Computed values

Task: estimate the r2SCAN result for trigonal bismuth titanium ruthenium oxide (BiTiRuO6) (#149).
Answer: total magnetic moment per atom 0.00 μB/atom

Q: What does r2SCAN give for the (110) surface of orthorhombic copper selenophosphate (#31)?
A: The E_vac − E_VBM is 4.82 eV.

Q: What does HSE06 give for Hf(CN2)2 (Pbcn) (remark: relaxed again to a b axis 13% longer than its try's)?
A: The K_HSE06 is 64 GPa, the shear modulus calculated with the HSE06 hybrid functional is 21 GPa and the elastic modulus E at the HSE06 level is 57 GPa.

Q: What does HSE06 give for zinc-blende gallium(III) nitride?
A: The theoretical smallest valence-to-conduction band separation at the same k-point is 3.00 eV.
When it is measured, the band gap is 3.3 eV (zincblende, 0 K).

Q: What does Boltzmann equation in r2SCAN give for tetragonal intermetallic MgTiNi (#129) (temperature: 300)?
A: The r2SCAN Boltzmann-equation mean phonon linewidth relative to frequency at 300 K is 1.40 % and the fraction of the phonon thermal conductivity carried by interband tunneling at 300 K (r2SCAN BTE) is 4.00 %.

Q: What does PBEsol+DMFT at 600 K with J = 0.2 eV give for K2NiF4-type Ba2RuO4 (I4/mmm) (j: 0.2, double counting: following, bands: pbesol, kelvin: 600)?
A: The percentage of magnetic-ion-derived states at the poorer edge of the DMFT gap E_g, reported as 0 if E_g is zero or set by a wide band is 0.00 %.

Q: What does r2SCAN give for trigonal Ba2TeCl2 (#164)?
A: The cell volume per atom is 37.4 Å^3/atom.

Q: What does diffusion Monte Carlo on cohesion (with LDA's fixed nodes) give for monoclinic NaAsTe2 (#15)?
A: The E_coh (DMC) is 2.59 eV atom⁻¹.

Q: What does r2SCAN+U give for triclinic titanium vanadium oxide (Ti2V2O7) (#2)?
A: The bulk modulus K is 204 GPa.

Q: What does r2SCAN+rVV10 give for monoclinic CaLaCrVO6 (#7)?
A: The modulus of rigidity is 99 GPa and the Young's modulus is 254 GPa.

Task: estimate the derived from AFQMC on cohesion (with the RPA's size correction) result for tetragonal magnesium beryllium nitride (Mg2BeN2) (#139).
Answer: electron correlation contribution to the cohesive energy 1.64 eV atom⁻¹

Q: What does r2SCAN+rVV10 give for tetragonal AgIn3As2S2 (#115)?
A: The calculated density is 5.29 g/cm³, the ΔE vs. competing phases is 42 meV atom⁻¹ and the E_coh is 3.36 eV atom⁻¹.

Q: What does DD-RSH-CAM with spin-orbit coupling give for tetragonal BeCdSi2As4 (#82)?
A: The theoretical band gap is 1.70 eV.

Task: estimate the r2SCAN result for triclinic intermetallic Pd2Ag5Au2 (#2).
Answer: theoretical band gap 0.00 eV

Task: estimate the r2SCAN result for fergusonite lanthanum orthoniobate (#15).
Answer: total magnetic moment per atom 0.00 μB/atom

Task: estimate the HSE06 result for monoclinic SrLaMgRuO6 (#7).
Answer: theoretical band gap 2.74 eV